{"formula": "WSn16Ca7O32", "sg": "No. 1", "xc": "r2SCAN", "net magnetization [Bohr magnetons per atom]": 0.0}
{"formula": "HfMo7S16", "sg": "Cm", "xc": "r2SCAN+D4", "net magnetization [Bohr magnetons per atom]": 0.0}
{"formula": "orthorhombic LaTiO3", "sg": "Pnma", "xc": "r2SCAN+rVV10", "net magnetization [Bohr magnetons per atom]": 0.0, "measured": "LaTiO3 (phase not stated): saturation moment per atom 0.0014 μB (polycrystal, 4.2 K, weak ferromagnet, approximate value)"}
{"formula": "Sc3SnB", "sg": "Pm-3m", "xc": "r2SCAN+rVV10", "net magnetization [Bohr magnetons per atom]": 0.0}